Crystal & System & Functional & Remark & Result \\
\hline
amorphous multicomponent oxide with In, Ga and Zn cations in a mole ratio of 2:3:1 & Ga atom (bonded to 4 O; 3.41 Å from the defect) at interstitial H (charge -1; as H on metal; nearest metals In at 1.9 Å, In at 1.9 Å, In at 2.8 Å, Ga at 3.0 Å and Ga at 3.1 Å) & HSE06 on r2SCAN geometries & such values missed their lab check; a learned potential made the glass; usually not the lowest form at this charge; includes a lasting rearrangement of the glass & nuclear quadrupole coupling constant C_Q of ⁷¹Ga -19.0 MHz \\
amorphous Ga-Zn oxide (Ga:Zn = 2:1) & Ga atom (bonded to 4 O; 3.48 Å from the defect) at an O vacancy holding one H (charge +1; as H on metal; the missing O was bonded to 2 Ga and 1 Zn; nearest metals Ga at 1.7 Å, Zn at 3.0 Å, Ga at 3.0 Å, Ga at 3.2 Å and Ga at 3.5 Å) & DFT (r2SCAN) & such values missed their lab check; a learned potential made the glass; includes a lasting rearrangement of the glass & nuclear quadrupole coupling constant C_Q of ⁷¹Ga 17.2 MHz; asymmetry η$_{Q}$ of the quadrupole coupling tensor 0.48 \\